Computed values

We ran rev-vdW-DF2 on the band of the antisymmetric C-H stretch of CH3 bonded to C (3 modes per cell) at the reacting site after the step O-H* + AlEt3 → O-AlEt2* + C2H6 on hydroxylated monoclinic HfO2(-111), with 2.3 terminal OH and 2.3 bridging OH per nm² (1.3 nm² cell) (remark: not checked against measurements; the product may have lower forms) and found that its integrated IR absorption intensity per cell, polarised along the surface normal is 61 km/mol.

We ran PBEsol on the band of the scissor of NH2 bonded to Si (one mode per cell) at the reacting site before the step N-H* + SiCl4 → N-SiCl3* + HCl on β-Si3N4(0001) covered with NH2 (6.0 nm⁻²) and NH (6.0 nm⁻²) (computational cell 1.5 nm² in area) (remark: not checked against measurements; rough, from few k-points) and found that its IR intensity per cell summed over both in-plane directions is 6.0 km/mol.

We ran PBEsol on the band of the Al-O stretch of OH bonded to Al and In (mixed with the Al-O stretch of O bonded to Al and two Zn; one mode per cell) at the reacting site after the step O-H* + O-AlCl2* → (O)2AlCl* + HCl (earlier: AlCl3 monomer binds at O-H and loses Cl as HCl) on amorphous InGaZnO4 with 6.9 OH/nm² (computational cell 1.2 nm² in area) (remark: not checked against measurements; one small patch, and a learned potential made the glass; other bonds also changed, which the equation doesn't show; the product may have lower forms; rough, from few k-points) and found that its IR intensity per cell summed over both in-plane directions is 96 km/mol.

When the band of the symmetric C-H stretch of CH3 bonded to N (one mode per cell) at the reacting site after the step SiMe3(NMe2) → SiMe3* + NMe2* on clean InAs(110) slab (computational cell 1.6 nm² in area) is calculated with r2SCAN+rVV10 (remark: not checked against measurements; the product may have lower forms), the integrated IR absorption intensity per cell, polarised along the surface normal is 0.0 km/mol.

We ran PBEsol on the band of the antisymmetric Mo-O stretch of O bonded to three Mo (the lower in wavenumber of 2 such; one mode per cell) at the reacting site after the step OH* → O* + H* (earlier: OH is adsorbed alone) on bare Mo(110) surface (computational cell 1.1 nm² in area) (remark: not checked against measurements; the product may have lower forms) and found that its integrated IR absorption intensity per cell, polarised along the surface normal is 0.1 km/mol.

When the band of the bend of OH bonded to Hf and Si (one mode per cell) at the reacting site before the step O-HfCl3* + H2 → O-HfHCl2* + HCl (earlier: HfCl4 binds at O-H and loses Cl as HCl) on hydroxylated α-cristobalite SiO2(101) (single silanols, 4.9 OH/nm²) (computational cell 1.6 nm² in area) is calculated with rev-vdW-DF2 (remark: not checked against measurements), the integrated IR absorption intensity per cell, polarised along the surface normal is 100 km/mol.

When the band of the skeletal bend at C bonded to O, Ru and W (mixed with the skeletal bend at C bonded to O and W; skeletal bend at W bonded to four C and four Ru; the higher in wavenumber of 2 such; one mode per cell) at the reacting site after the step W(CO)5* → W(CO)4* + CO* (earlier: W(CO)6 dissociates at its bond to CO) on bare Ru(0001) (1.0 nm² cell) is calculated with PBEsol (remark: not checked against measurements; the product may have lower forms), the integrated IR absorption intensity per cell, polarised along the surface normal is 0.0 km/mol.

We ran rev-vdW-DF2 on the band of the torsion of CH3 bonded to N (mixed with the skeletal bend at Hf bonded to three N and O; 2 modes per cell) at the reacting site after the step O-H* + Hf(NMe2)4 → O-Hf(NMe2)3* + HNMe2 on Ge(100)-(2×1), with one OH and one H on each dimer, and every OH on the same side of the row (1.3 nm² cell) (remark: not checked against measurements; the product may have lower forms) and found that its integrated IR absorption intensity per cell, polarised along the surface normal is 0.1 km/mol.

When the band of the symmetric stretch of H bonded to two Si (one mode per cell) at the reacting site after the step Si2H6(g) → Si2H5* + H* (at the two atoms of one dimer (bare Si and bare Si)) on Si(001)-2×1 surface without adsorbates (computational cell 2.4 nm² in area) is calculated with rev-vdW-DF2 (remark: not checked against measurements; the product may have lower forms), the integrated IR absorption intensity per cell, polarised along the surface normal is 12 km/mol.

We ran r2SCAN+rVV10 on the band of the symmetric Mo-O stretch of O bonded to In and Mo (one mode per cell) at the reacting site after the step O-H* + MoO2Cl2 → O-MoO2Cl* + HCl on hydroxylated bixbyite-type In2O3(111) (3.4 bridging OH nm⁻²) (computational cell 1.8 nm² in area) (remark: not checked against measurements; the product may have lower forms) and found that its integrated IR absorption intensity per cell, polarised along the surface normal is 90 km/mol.

When the band of the symmetric Ir-N stretch of N bonded to two C and two Ir (mixed with the torsion of CH3 bonded to N; motion of the slab's own bonds; one mode per cell) at the reacting site after the step SiMe3* → SiMe2* + Me* (earlier: SiMe3(NMe2) dissociates at its bond to NMe2) on bare Ir(111) (1.0 nm² cell) is calculated with rev-vdW-DF2 (remark: not checked against measurements; the product may have lower forms), the integrated IR absorption intensity per cell, polarised along the surface normal is 0.4 km/mol.

When the band of the rock of NH2 bonded to Ga (one mode per cell) at the reacting site after the step N-H* + SiMe3(NMe2) → N-SiMe3* + HNMe2 on GaN(10-10) fully covered with Ga–NH2 and N–H groups (one adsorbate per top-layer Ga or N) (computational cell 1.0 nm² in area) is calculated with PBEsol (remark: not checked against measurements; another conformer than in r2SCAN+rVV10; the product may have lower forms), the integrated IR absorption intensity per cell, polarised along the surface normal is 1.0 km/mol.